Simulation summary

According to HSE06 hybrid DFT, Ti2TaSi5Ge (space group P1) has a density of states within about 0.4 eV of the Fermi level of 0.241 states/eV per atom and an energy of mixing from Ti2TaGe6 and Ti2TaSi6 in the C222 structure of 9.207 meV/atom.
At the MACE-MPA-0 (machine-learned potential) level, neutral Ca_Sn (5-fold site) in Ca2Pt4AuSn3 (space group No. 115) (pure-element reservoirs, 30-atom supercell) shows a formation energy of 0.5 eV.
At the r2SCAN+SOC level, TiSe (space group P-6m2) shows a calculated band gap of 0.0 eV.
According to PBEsol+DMFT, FeSbS (space group No. 14) has a calculated band gap of 0.5 eV.
At the HSE06 hybrid DFT level, Y3Sc4AlN8 (space group No. 3) shows a calculated widest gap near the Fermi level of 1.152 eV and a calculated gap between filled and empty levels of 1.152 eV.
According to HISS, the (10-10) face of Na3Ba3PBi2 (space group No. 189) (14.5 Å thick layer) has an ionization energy of 3.2 eV.
According to RS-DDH, P_As (site 1 of 3) in In3Ga2AlAs6 (space group No. 1) (1 in every 18 substituted) has a calculated widest gap near the Fermi level of 0.781 eV and a calculated gap between filled and empty levels of 0.781 eV.
According to r2SCAN meta-GGA, neutral V_N (next to 2 Mo and 4 W) in WMo3N2 (space group No. 115) (pure-element reservoirs, 24-atom supercell) has a formation energy of 0.5 eV.